Simulation summary

We ran r2SCAN molecular dynamics on one impact of a neutral 25 eV He atom on rearranged form of amorphous Si3N4 with NH2 and NH (incident along the normal, aimed at a point 0.1 Å from the highest Si atom, on a line that passes 0.60 Å from H 0.7 Å above the top and 0.66 Å from N at the top, slab at 0 K, depths below the host's highest atom, negative above it) (remark: one trajectory, not a mean; a learned potential made the glass) and found that its kinetic energy of the slab (at 0.4 fs) is 0.00 eV, its kinetic energy of the slab (at 2.2 fs) is 0.00 eV, its kinetic energy of the slab (at 4.1 fs) is 0.00 eV, its kinetic energy of the slab (at 6 fs) is 0.08 eV, its kinetic energy of the slab (at 8.2 fs) is 2.25 eV and its kinetic energy of the slab (at 8.8 fs) is 3.47 eV. When a Pca2_1 Hf0.5Zr0.5O2(001) ferroelectric capacitor with TaC(110) top and bottom electrodes in short circuit (8 cation planes thick, ordered alloy, rock-salt TaC strained to fit the film, abrupt single-domain model, polarization counted from cubic fluorite) is calculated with PBEsol on r2SCAN+rVV10 geometries (remark: the same calculation in r2SCAN+rVV10 missed its lab check; includes any change in the interface's bonding), the change in the electron barrier on polarization switching (pointing away from the electrode minus toward it) is 1.13 eV. When a bilayer of WSiGeN4 (N-Ge-N-W-N-Si-N from the bottom) on WSi2N4 sliding from AbBcBbA BcCaCcB to AbBcBbA CaAbAaC stacking (sites lettered from the bottom, anions in capitals, strained to a common lattice) is calculated with optB86b-vdW (remark: not checked against measurements), the lattice constant is 2.932 Å, the change in the electrostatic potential step (vacuum above minus below) is -226.1 mV, the switchable 2D polarization (half the magnitude of the change in the vertical dipole per area) is 1.001 pC/m and the peak interlayer shear stress (out of AbBcBbA BcCaCcB stacking) is 568 MPa. When the reaction Si3H8* → SiH3SiHSiH3* + H* on Si-terminated CoSi2(111) precovered with 2.7 Me-amd per nm² (1.49 nm² cell, Me-amd: N,N'-dimethylacetamidinate) is calculated with harmonic transition-state theory on RPBE//rev-vdW-DF2 (remark: the layer has a lower arrangement that the search missed; the surface itself rearranges; the layer rearranges into a higher form than its reference, and a lower one may exist; the reactant is unbound in this method, so this means little), the log10 of the forward rate constant in s⁻¹ (200 °C) is 1.3, the log10 of the forward rate constant in s⁻¹ (300 °C) is 3.2 and the log10 of the forward rate constant in s⁻¹ (400 °C) is 4.3. We ran HSE06-D3(BJ)//r2SCAN+rVV10 with a ωB97M-V cluster correction on the etch step H(g) → H (on the site's neighbour Ge), with the surface's Ge-Ge parted (the first reaction of H• near the Si-Ge back bond of (*Ge)(*GeF)(*Si)SiF) on F-terminated Si0.5Ge0.5(100)-(2×1) with one F per dimer atom (near the site: one Ge that starts bonded to Si at 2.39, Ge at 2.44, Ge at 2.44 and Ge at 2.45 Å, 1.22 nm² cell) (remark: not checked against measurements; one random arrangement of the alloy) and found that its reaction energy (from the separated reactants to the product) is -1.05 eV. When a Si dangling bond (backed by two Si and one O) near the interface of HfSiO4 on Si(001) (0.6 Å into the Si from interface 2, the lower (001) face of Si against HfSiO4, total charge 0, reaction: Si• + H2S → Si-SH + H) is calculated with LC-ωPBE (remark: one path at one site in one model; the bonds that change differ from those named; the released atom ends up bonded, not free; not checked against measurements), the energy of the transition state relative to the neutral dangling bond alone and H2S in the gas is 1.77 eV and the energy of the final state relative to the neutral dangling bond alone and H2S in the gas is 0.55 eV. We ran rev-vdW-DF2 on the reaction Hf(HBr)NBr3* → HfNBr3* + HBr* on Hf/N-terminated HfN(100) (remark: this method missed its lab check; freeing the products takes more than this barrier; only an estimate, as no saddle converged; a reactant or product has no intact minimum) and found that its activation barrier from the adsorbed reactant is 0.22 eV. When the band of the free S-H stretch of hydrogen-bonded SH2 bonded to Zn (mixed with the S-H stretch of SH bonded to Zn; one mode per cell) on ZB ZnS(110) at a coverage of 1 H2S per top-layer Zn (2/3 as H2S*, 1/3 as SH* + H*) (1.2 nm² cell) is calculated with rev-vdW-DF2 (remark: not checked against measurements), the infrared intensity (per cell, field normal to the surface) is 0.0 km/mol.